DFT-r2SCAN run on Gd3NbO7 [P-1, No. 2], (-112) slab, terminated by O over O and O finished: sphere-integrated magnetisation of the outermost gadolinium atoms = 6.83 Bohr magnetons
DFT-r2SCAN run on high-pressure δ-vanadium(V) oxide, (111) slab, terminated by O over O and O, from the bulk band edges finished: valence band maximum below the vacuum level = 7.9 eV
HSE06 on a learned potential's paths run on Bi2OSe2 [P4/nmm, No. 129], Va_O migration, ion charge: -2, path: the easiest finished: migration barrier = 0.40 eV
DFT-r2SCAN run on Sr2ZrIrO6 [I4/m, No. 87], Va_Sr (q = 0), at the Sr-rich extreme finished: ΔEf = 6.1 eV